Simulation summary

Within r2SCAN+rVV10, the reaction Mo(CO)6 → MoC6O6(NH2)* (in which the surface's Si-N bond parts, with what it took from the surface in brackets) at a full inhibitor layer of acetylacetone (enol) (bound by Hacac + NH2* → C5H7O2* + NH3; 3.4 per nm²), less one molecule per cell, on amorphous Si3N4 with 4.3 NH2 and 4.3 NH per nm² (1.16 nm² cell) (remark: an unconfirmed saddle; one patch of a glass that a learned potential made; the slab has a lower form) is found to have a q_Bader of the reacting Si atom at the transition state of 3.07 e, a q_Bader of the reacting N atom at the transition state of -1.39 e, a q_Bader of the reacting C atom at the transition state of 0.96 e and a q_Bader of the reacting O atom at the transition state of -1.40 e.
Within r2SCAN+rVV10, the etch step (*O)SiF3 + CH3F(g) → *OCH3 + SiF4(g) (CH3F breaking the last Si-O back bond; once the site has reacted with 2 HF) on low-cristobalite SiO2(101) with 4.9 F per nm² (surface unit cell of 1.63 nm²) is found to have a q_Bader(Si, reacting atom) at the TS of 3.40 e, a q_Bader(O, reacting atom) at the TS of -1.54 e, a q_Bader(C, reacting atom) at the TS of 0.14 e and a q_Bader(F, reacting atom) at the TS of -0.79 e.